solution-phase oxidation of the Ge-Ge linkage of GeH(OH)2-GeH3 (a molecular cluster representing germanium) by H2O2 together with HCl in water, stepwise oxidation mechanism, with 3 additional explicit waters, etchant as a preformed complex at 1 M
functional: B3LYP-D4/C-PCM
remark: this method missed its lab check; B3LYP-D4 and ωB97M-V disagree, so the saddle may be misplaced; ωB97M-V's barriers for Ge and SiGe are far above those from measured etch rates
G(top) − G(bottom) at 25 °C for the two points that set the ωB97M-V barrier: 105.0 kJ/mol